First-principles data

CCSD(T)//PBE0-D3(BJ) run on gas-phase reaction GaEt3(AsH3) → GaEt3 + AsH3 finished: bond dissociation enthalpy at 298 K = 28.6 kJ mol⁻¹
ωB97M(2)//PBE0-D3(BJ) run on gas-phase reaction AlF3(py) → AlF3 + pyridine, py: pyridine (remark: this method missed its lab check) finished: bond dissociation enthalpy at 298 K = 178.7 kJ mol⁻¹
CCSD(T)//PBE0-D3(BJ) run on gas-phase reaction SiH4 → SiH3 + H finished: bond dissociation enthalpy at 298 K = 383.6 kJ mol⁻¹
ωB97M-V//PBE0-D3(BJ) run on gas-phase reaction Ga(guan)3 → Ga(guan)2 + guan, guan: N,N'-diisopropyl-2-dimethylamidoguanidinato (remark: not checked against measurements) finished: bond dissociation enthalpy at 298 K = 344.7 kJ mol⁻¹, Gibbs energy change on reaction at 298 K and 1 bar = 268 kJ mol⁻¹, Gibbs energy change on reaction at 500 K and 1 bar = 216 kJ mol⁻¹, Gibbs energy change on reaction at 700 K and 1 bar = 166 kJ mol⁻¹
ωB97M(2)//PBE0-D3(BJ) run on gas-phase reaction ZrH(NMe2)3 → Zr(NMe2)3 + H (remark: not checked against measurements) finished: bond dissociation enthalpy at 298 K = 324.1 kJ mol⁻¹
ωB97M(2)//PBE0-D3(BJ) run on the gas-phase reaction Pt(CO)3 → Pt(CO)2 + CO (remark: not checked against measurements) finished: bond dissociation enthalpy at 298 K = 87.2 kJ mol⁻¹
CCSD(T)//PBE0-D3(BJ) run on gas-phase reaction Ru(CO)4(OH2) → Ru(CO)4 + H2O finished: bond dissociation enthalpy at 298 K = 26.3 kJ mol⁻¹
PBE0-D3(BJ) run on gas-phase reaction Si(OH)(OtBu)3 → Si(OH)(OtBu)2 + OtBu (remark: not checked against measurements) finished: bond dissociation enthalpy at 298 K = 498.3 kJ mol⁻¹, ΔrS(298 K, 1 bar) = 219 J/(mol K)
ωB97M(2)//PBE0-D3(BJ) run on the gas-phase reaction Al(NH2)(NMe2)2 → Al(NH2)(NMe2) + NMe2 (remark: not checked against measurements) finished: bond dissociation enthalpy at 298 K = 386.1 kJ mol⁻¹
CCSD(T)//PBE0-D3(BJ) run on gas-phase reaction SbI3 → SbI2 + I finished: bond dissociation enthalpy at 298 K = 195.3 kJ mol⁻¹
ωB97M(2)//PBE0-D3(BJ) run on gas-phase reaction LuCl3 → LuCl2 + Cl (remark: not checked against measurements) finished: bond dissociation enthalpy at 298 K = 491.7 kJ mol⁻¹
PBE0-D3(BJ) run on the gas-phase reaction PMe2(NHtBu) → PMe2 + NHtBu (remark: not checked against measurements) finished: bond dissociation enthalpy at 298 K = 304.4 kJ mol⁻¹, ΔrS(298 K, 1 bar) = 193 J/(mol K)
ωB97M(2)//PBE0-D3(BJ) run on gas-phase reaction V(NtBu)Cl3 → V(NtBu)Cl2 + Cl finished: bond dissociation enthalpy at 298 K = 379.8 kJ mol⁻¹
CCSD(T)//PBE0-D3(BJ) run on the gas-phase reaction LaF2 → LaF + F (remark: not checked against measurements) finished: bond dissociation enthalpy at 298 K = 622.4 kJ mol⁻¹
ωB97M(2)//PBE0-D3(BJ) run on the gas-phase reaction BH2(OEt) → BH(OEt) + H (remark: not checked against measurements) finished: bond dissociation enthalpy at 298 K = 436.3 kJ mol⁻¹
PBE0-D3(BJ) run on the gas-phase reaction GaHBr2 → GaHBr + Br (remark: not checked against measurements) finished: bond dissociation enthalpy at 298 K = 357.9 kJ mol⁻¹, ΔrS(298 K, 1 bar) = 135 J/(mol K)